First-principles data

## AsCu6Pt (Fm-3m)
DFT-PBE results
density of states at the Fermi level: 0.384 states/eV per atom
shear modulus (Hill average): 42.99 GPa
Young's modulus (Hill average): 117.3 GPa
elastic constant C11: 179.8 GPa
elastic constant C12: 126.0 GPa
elastic constant C44: 58.86 GPa

## Co2FeNi3 (C2/m), at 20 GPa
WC results
density of states at the Fermi level: 1.051 states/eV per atom
spin polarisation near the Fermi level: -64.78 %
largest spin moment on one atom: 2.521 μB

## AgMgTiTl (F-43m), on the lattice of MgHfAgTl
DFT (LDA) results
density of states at the Fermi level: 0.713 states/eV per atom
mean Fermi velocity: 2.576 10⁵ m/s
largest spin moment on one atom: 0.001 μB

## WC-type NTa
DFT (LDA) results
density of states at the Fermi level: 0.034 states/eV per atom

## SeTe3Ti2 (P3m1)
LDA (VWN) results
density of states at the Fermi level: 0.432 states/eV per atom

## Au3LuPtZr (Cm)
DFT (r2SCAN) results
density of states at the Fermi level: 0.340 states/eV per atom

## MoTe4W, sheet, +2% uniaxial strain along a shortest lattice vector, other dimensions held
DFT-PBE results
density of states at the Fermi level: 0.140 states/eV per atom

## PtS4V (P2/m)
PBE+D3(BJ) results
density of states at the Fermi level: 0.413 states/eV per atom
spin polarisation near the Fermi level: 79.70 %
largest spin moment on one atom: 1.118 μB

## Al2Si2Y (P-3m1), at 4 GPa
DFT-PBEsol results
density of states at the Fermi level: 0.319 states/eV per atom

## NiVZn (Imm2)
DFT-PBE results
density of states at the Fermi level: 0.884 states/eV per atom
mean Fermi velocity: 2.160 10⁵ m/s

## alpha-MnTe (P63/mmc)
DFT-PBE results
remark: not the ground state
density of states at the Fermi level: 0.617 states/eV per atom
mean Fermi velocity: 4.050 10⁵ m/s
spin polarisation near the Fermi level: 7.25 %
largest spin moment on one atom: 3.803 μB
measured: ordered moment 5 μB (NiAs type, for Mn)

## CoNiPt2Si4 (Pm), on the lattice of Pt2PdNiSi4
DFT (LDA) results
density of states at the Fermi level: 0.319 states/eV per atom